Calculated properties

At the r2SCAN+rVV10 level, tricarbonyl(trimethylenemethane)ruthenium adsorbed on a full inhibitor layer of trimethoxy(propyl)silane (bound by Si(nPr)(OMe)3 + H* → SiC5H13O2* + CH4O; 2.8 per nm²), less one molecule per cell, on OH-terminated amorphous SiO2 (4.1 OH nm⁻²) (surface cell area 1.45 nm²) (remark: not checked against measurements; one patch of a glass that a learned potential made; the slab has a lower form) shows a molecular adsorption energy (negative if bound) of -0.84 eV.
At the HSE06 on r2SCAN geometries level, a Zn atom (bonded to 4 O; 3.38 Å from the defect) at interstitial H (charge -1; as H on metal; nearest metals Ga at 1.6 Å, Ga at 2.5 Å, Zn at 2.8 Å, Zn at 2.9 Å and Zn at 3.4 Å) in In-Ga-Zn oxide (amorphous, 1:3:2 metal atomic ratio) (remark: such values missed their lab check; a learned potential made the glass; usually not the lowest form at this charge; includes a lasting rearrangement of the glass) shows a quadrupole coupling C_Q of ⁶⁷Zn of -19.0 MHz.
According to r2SCAN+rVV10, one V atom on free-standing monolayer InSe with one Se vacancy in the upper face (remark: this method missed its lab check) has a binding energy (at its deepest site, against the free atom, positive if bound) of 3.90 eV, an energy relative to the free atom (at the transition state for passing through) of -2.22 eV, an energy relative to bulk V (at its deepest site) of 1.01 eV, an energy relative to bulk V (at the transition state for passing through) of 2.69 eV, an energy relative to an adatom on the pristine sheet (at its deepest site) of -2.44 eV and an energy relative to an adatom on the pristine sheet (at the transition state for passing through) of -0.76 eV.
At the scalar-relativistic ωB97M-V level, an isolated pair of neutral Sc and I atoms (lowest electronic state found, relative to the separate atoms) (remark: not checked against measurements) shows an interaction energy (1.2 Å apart) of 85.85 eV, an interaction energy (1.3 Å apart) of 59.04 eV, an interaction energy (1.4 Å apart) of 41.01 eV, an interaction energy (1.5 Å apart) of 28.11 eV, an interaction energy (1.6 Å apart) of 18.42 eV and an interaction energy (1.8 Å apart) of 6.757 eV.
According to ωB97X-D3(BJ), gaseous ZrCpF2⁻ (singlet, anion of: (cyclopentadienyl)difluorozirconium) has a shortest Zr-C distance (center to ligand) of 2.411 Å, a longest Zr-C distance (center to ligand) of 2.589 Å, a Zr-F distance (center to ligand) of 1.977 Å, a smallest Cp-Zr-F angle of 116 degrees, a largest Cp-Zr-F angle of 128 degrees and a F-Zr-F angle of 115 degrees.
According to optB88-vdW//rev-vdW-DF2, *AlH(CH3)2 → *Al(CH3)2 + *H on Al3Ti(110) (Al-terminated) (remark: the same calculation in rev-vdW-DF2 missed its lab check) has an activation barrier from the adsorbed reactant of 0.39 eV and an energy of the transition state relative to the gas-phase reactant of -1.05 eV.
At the r2SCAN+SOC + Boltzmann transport with a constant mean free path level, Nb3B4 in Immm (r2SCAN structure, axes a < b < c) (remark: not checked against measurements) shows a transverse orbital magnetoresistance Δρ/ρ (averaged over three axes, with field times mean free path at 100 T nm) of 1.6 %, a transverse orbital magnetoresistance Δρ/ρ (averaged over three axes, with field times mean free path at 1000 T nm) of 39 %, a longitudinal orbital magnetoresistance Δρ/ρ (averaged over three axes, with field times mean free path at 100 T nm) of 0.94 % and a longitudinal orbital magnetoresistance Δρ/ρ (averaged over three axes, with field times mean free path at 1000 T nm) of 19 %.
At the r2SCAN+rVV10 level, one Au atom on free-standing monolayer 1H-MoS2 with Nb in place of one Mo (where it lands) (remark: this method missed its lab check) shows a distance from the sheet's mid-plane of 3.69 Å.
At the RPBE//rev-vdW-DF2 level, CHCHC/Al3Sc(111) with mixed Al/Sc termination (remark: the same calculation in rev-vdW-DF2 missed its lab check) shows a formation energy (against CH4(g) and H2(g)) of 4.57 eV.
According to r2SCAN+rVV10, Mg-doped polar orthorhombic Hf0.5Zr0.5O2 (Pca2₁) with Mg on 3.12% of cation sites and charge-compensating vacancies on 1.56% of O sites ((111) film with εxx = εyy = -1% in the film plane, one Zr16Hf15MgO63 SQS supercell, homogeneous reversal, former spacer layers carrying the polarization afterwards and former polar layers acting as spacers) (remark: this method missed its lab check; real films switch at far lower fields) has an intrinsic coercive field from the path's steepest slope (forward) of 11.3 MV/cm and an intrinsic coercive field from the path's steepest slope (backward) of 8.9 MV/cm.
According to CCSD(T)//ωB97X-D3(BJ), the gas-phase ion-pair formation e⁻ + B(OMe)2 → B(OMe)⁺ + OCH3⁻ + e⁻ (remark: not checked against measurements) has a thermochemical threshold energy at 0 K of 11.06 eV.
At the LAK + Landauer transport level, the C interstitial at the asymmetric Σ75 (3 -4 0)/(2 -11 10) GB (θ = 52.2°) in CsCl-structured RuAl (position 2 in the MLIP stability order of 125 sites (most stable = 1), coverage of 0.75 solute atoms per nm²) (remark: the same calculation in r2SCAN missed its lab check on pure metals' clean boundaries) shows a specific resistance added to the clean boundary's of 0.126 fΩ m², a specific resistance of 1.54 fΩ m², a mean electron reflection probability (incident from the (3 -4 0) grain) of 67.5 %, a mean electron reflection probability (incident from the (2 -11 10) grain) of 67.7 % and a Landauer conductance per area of 0.4392 ×10¹⁵ S/m².
At the r2SCAN ΔSCF on r2SCAN+rVV10 geometries level, a C atom (bonded to 2 H and 2 C; one of 2 alike) of intact adsorbed BuSH on bare NiAl(110) surface (areal coverage of 1.08 per square nanometer) (remark: not checked against measurements) shows an initial-state part of the C 1s shift (relative to C bonded to 2 H and 2 C in gaseous BuSH, 1.52 and 1.53 Å from its heavy neighbours, after adding the adsorbate-free surface's work function) of 0.83 eV.
According to ωB97M-V//ωB97X-D3(BJ), gaseous CoCl2Br (name: bromodichlorocobalt) has a ground-state spin multiplicity of 5.
According to r2SCAN-D4/SMD//B3LYP-D4, Si–C bond cleavage by aqueous F⁻ in the low-k organosilicate cluster model Si(CH3)2(OH)-CH3 (3 additional explicit water molecules, 1 M etchant, direct pathway without adduct formation) (remark: this method missed its lab check) has a Gibbs energy barrier at 25 °C (largest rise from the reactants or any minimum reached first) of 162.7 kJ/mol and a log10 of the Eyring rate per bond in s⁻¹ (25 °C, 1 mol/L of etchant) of -15.7.
At the r2SCAN on r2SCAN+rVV10 geometries level, an O atom (bonded to H and C, and to Hf of the surface) of intact adsorbed hexafluoroacetylacetone (enol) on clean monoclinic HfO2(-111) slab (areal coverage of 0.76 per square nanometer) (remark: at best metastable, as a reacted form is lower) shows a Bader charge of O (ground state) of -1.17 e, a Bader charge of O (with the core hole, counting its charge) of -0.74 e and an adsorbate's gain of Bader electrons with the core hole (which overstates the charge transfer) of 0.21.
At the ωB97M-V//ωB97X-D3(BJ) level, gaseous Al(GeH3)Cl2 (name: dichloro(germyl)aluminium) shows a root-mean-square radius of the extra electron's orbital in the relaxed anion of 2.2 Å.
At the DD-r2SCAN level, a gold interstitial in sapphire (aluminum(III) oxide) (net spin moment: 1 μB for charge +2, 0 μB for charge +1) (remark: the same atoms are lower as another defect; it has rearranged away from the named sites; such values missed their lab check) shows an emission width at 0 K (electron capture at charge +2) of 0.62 eV and an emission width at 0 K (hole capture at charge +1) of 0.55 eV.
According to HSE06 on r2SCAN geometries, an In atom (bonded to 5 O; to 6 O without the defect; 2.47 Å from the defect) at an O vacancy (charge +2; the missing O was bonded to 2 In, 1 Ga and 1 Zn; nearest metals Ga at 2.0 Å, In at 2.1 Å, In at 2.5 Å, Zn at 2.6 Å and Zn at 3.2 Å) in amorphous In-Ga-Zn oxide (In:Ga:Zn = 4:2:3) (remark: such values missed their lab check, which had only other elements; a learned potential made the glass) has a quadrupole coupling C_Q of ¹¹⁵In of -141 MHz.
At the r2SCAN level, H segregant at the Ti-terminated Rh(111)/TiN(111) coincidence interface (most stable interstitial site, 1.00 nm² per solute atom, 16:13 coincidence of surface unit cells, 13.9° in-plane rotation, strain in TiN of -0.4% and -0.4%) (remark: not checked against measurements; an idealized interface, with no sites tried inside the TiN) shows a segregation energy from an interstitial site in bulk Rh (negative if bound) of -0.32 eV.
According to optB88-vdW//rev-vdW-DF2, the reaction Rh(acac)(cod)* + O* → Rh(acac)* + cyclo[CH(O)CH2CH2CHCHCH2CH2CH]* on Rh(211) (acac: acetylacetonate, cod: 1,5-cyclooctadiene) (remark: this method puts whole depositions too far uphill) has a reaction energy (each species adsorbed separately) of -0.24 eV.
At the HSE06 + transition-state theory with r2SCAN prefactors level, hydrogen interstitial (H_i) in amorphous In-Ga oxide with In:Ga = 1:1 (sample #7, 180 atoms) (remark: a learned potential made the glass; the activation energy is too high, to judge by measurements) shows a log10 of the defect's diffusivity in cm²/s (charge +1, at 100 °C) of -23.1, a log10 of the defect's diffusivity in cm²/s (charge +1, at 200 °C) of -18.4, a log10 of the defect's diffusivity in cm²/s (charge +1, at 300 °C) of -15.4 and a log10 of the defect's diffusivity in cm²/s (charge +1, at 400 °C) of -13.2.
At the RPBE-D3//r2SCAN+rVV10 level, SiH3(NiPr2) adsorbed at the bare (110) facet of InP (not dissociated, surface concentration 0.68E14 cm-2) (remark: the same calculation in r2SCAN+rVV10 missed its lab check) shows an adsorption energy (negative if bound) of -0.64 eV.
According to PBEsol on r2SCAN geometries, one impact of a neutral 6.8 eV Xe atom on bare Pt(111) (incident at 30° from the normal, on a line that passes 0.92 Å from Pt at the top and 1.86 Å from Pt at the top, slab at 0 K, at the moment of the greatest force on the projectile) (remark: not checked against measurements; one trajectory, not a mean) has a potential energy (relative to the slab at rest and the projectile far away) of 3.14 eV.
According to LDA, tetragonal (P42/nmc) ZrO2 with La on 12.5% of the cation sites and compensating vacancies on 3.12% of the O sites (clamped to the polar phase's (111) plane at -2% biaxial strain, in its own lowest orientation, one quasi-random Zr28La4O62 cell) (remark: the same calculation in r2SCAN+rVV10 missed its lab check; the tetragonal cell is distorted, and is tetragonal only on average) has a mean static permittivity (at fixed strain) of 37.3, a static permittivity normal to the film (at fixed strain, with its fourfold axis at about 55° to the film's normal) of 45.1, a lowest principal static permittivity (at fixed strain) of 23.5, a middle principal static permittivity (at fixed strain) of 32.2 and a highest principal static permittivity (at fixed strain) of 56.3.
At the ωB97M-V//ωB97X-D3(BJ) level, the capture of a free electron by vapor-phase AlH(SiH3) with dissociation to AlH⁻ + SiH3 (remark: not checked against measurements) shows a thermochemical threshold energy at 0 K of 1.34 eV.
According to ωB97M-V//r2SCAN+rVV10, MoO2Cl2/fluorinated rutile-TiO2(110) (F_t 5.2 nm⁻², F_br 5.2 nm⁻²) (not dissociated, surface concentration 0.87E14 cm-2) (remark: not checked against measurements; depends on the slab's thickness; the surface is metastable, as it has a lower form) has an adsorption energy (negative if bound) of -0.45 eV.
According to CCSD(T)//ωB97X-D3(BJ), the gas-phase dissociative ionization e⁻ + OtBu → Me2CO + CH3⁺ + 2 e⁻ (parent molecule: tert-butoxyl radical) (remark: not checked against measurements) has a thermochemical threshold energy at 0 K of 9.88 eV.
According to RPBE, a Si dangling bond (backed by three Si, a model of the Pb1 centre) near the interface of SiO2 layer on Si(001) (0.6 Å into the Si from interface 2, total charge 0, reaction: Si-H + HCl → Si-Cl + H2) (remark: one path at one site in one model; not checked against measurements) has an energy of the initial state relative to the neutral passivated site alone and HCl in the gas of 1.61 eV, an energy of the transition state relative to the neutral passivated site alone and HCl in the gas of 2.50 eV, an energy of the final state relative to the neutral passivated site alone and HCl in the gas of 0.92 eV and a reaction energy from separated reactants to separated products of 0.19 eV.
According to harmonic transition-state theory on RPBE//rev-vdW-DF2, the elementary step SiH3F* → SiH3* + F* on Si-terminated MoSi2(10-11) (hexagonal phase) has a log10 of the backward rate constant in s⁻¹ (300 °C, per site at unit coverages) of 0.9 and a log10 of the reaction probability per collision from the gas (300 °C) of -13.0.
At the rev-vdW-DF2//r2SCAN+rVV10 level, the reaction [C5H7O2]* + Hf(NMe2)4 → NMe2* + [C5H7O2]Hf(NMe2)3* (Hf(NMe2)4 = tetrakis(dimethylamido)hafnium) at a full inhibitor layer of acetylacetone (enol) (bound by Hacac → C5H7O2* + ½ H2; 2.7 per nm²) on bare Cu(111) (1.48 nm² cell) (remark: not checked against measurements; an unconfirmed saddle) shows a transition-state energy (relative to the separated reactants) of -0.35 eV.
According to r2SCAN+rVV10, the ligand transfer F* + HBr → Br* + HF, which hands Br to the added Al atom (originally bonded to 5 F) on α-AlF3(01-12) with one added AlF3 unit (1.92 nm² cell) has a Bader charge of the reacting Al atom at the transition state of 2.63 e, a Bader charge of the reacting F atom at the transition state of -0.79 e, a Bader charge of the reacting H atom at the transition state of 0.54 e and a Bader charge of the reacting Br atom at the transition state of -0.57 e.